{"formula": "B7NAs6", "sg": "No. 146", "xc": "DFT (r2SCAN)", "remark": "without LO-TO splitting", "highest optical phonon frequency at Γ [cm^-1]": 799}
{"formula": "At2I", "sg": "No. 5", "xc": "DFT (LDA)", "remark": "without LO-TO splitting", "highest optical phonon frequency at Γ [cm^-1]": 131}
{"formula": "NaIrTe2", "sg": "No. 194", "case": "(0001)-plane biaxial strain: +0.75%", "xc": "PET-OMat-S (machine-learned potential)", "remark": "without LO-TO splitting", "highest optical phonon frequency at Γ [cm^-1]": 171}
{"formula": "TaCrC", "sg": "No. 156", "case": "(11-20)-plane biaxial strain: +1.5%", "xc": "DFT (r2SCAN)", "remark": "without LO-TO splitting", "highest optical phonon frequency at Γ [cm^-1]": 657}
{"formula": "Cd2P2O7", "sg": "No. 12", "xc": "DFT (r2SCAN)", "remark": "without LO-TO splitting", "highest optical phonon frequency at Γ [cm^-1]": 1090}
{"formula": "Al3N2P", "sg": "P3m1", "xc": "DFT (PBEsol)", "remark": "without LO-TO splitting", "highest optical phonon frequency at Γ [cm^-1]": 698}
{"formula": "NaPbIrH6", "sg": "No. 156", "xc": "DFT (r2SCAN)", "remark": "without LO-TO splitting", "highest optical phonon frequency at Γ [cm^-1]": 2067}
{"formula": "ScAlN2", "sg": "R3m", "case": "+1% biaxial strain in the (0001) plane", "xc": "PET-OMAD-S (machine-learned potential)", "remark": "without LO-TO splitting", "highest optical phonon frequency at Γ [cm^-1]": 680}
{"formula": "In3GaAlN5", "sg": "R3m", "xc": "DFT (PBEsol)", "remark": "without LO-TO splitting", "highest optical phonon frequency at Γ [cm^-1]": 756}
{"formula": "CsBaCO3F", "sg": "P-6m2", "xc": "r2SCAN+D4", "remark": "without LO-TO splitting", "highest optical phonon frequency at Γ [cm^-1]": 1419}
{"formula": "Rb2ZnO2", "sg": "No. 72", "case": "at the lattice parameters of K2ZnO2", "xc": "DFT (r2SCAN)", "remark": "without LO-TO splitting", "highest optical phonon frequency at Γ [cm^-1]": 532}
{"formula": "Zr2TiNb6", "sg": "Fmmm", "case": "at 3 GPa", "xc": "DFT (r2SCAN)", "remark": "without LO-TO splitting", "highest optical phonon frequency at Γ [cm^-1]": 192}
{"formula": "LaCd2HgSi", "sg": "No. 107", "xc": "hybrid DFT (HSE06)", "remark": "without LO-TO splitting", "highest optical phonon frequency at Γ [cm^-1]": 305}
{"formula": "HfVSe2Te2", "sg": "No. 187", "case": "at the lattice parameters of HfMoSe2Te2", "xc": "BEEF-vdW", "remark": "without LO-TO splitting", "highest optical phonon frequency at Γ [cm^-1]": 296}
{"formula": "MgMoRuIr", "sg": "No. 216", "xc": "DFT (PBEsol)", "remark": "without LO-TO splitting", "highest optical phonon frequency at Γ [cm^-1]": 344}
{"formula": "L12 Pt3Ag", "sg": "No. 221", "xc": "DFT (r2SCAN)", "remark": "without LO-TO splitting", "highest optical phonon frequency at Γ [cm^-1]": 198}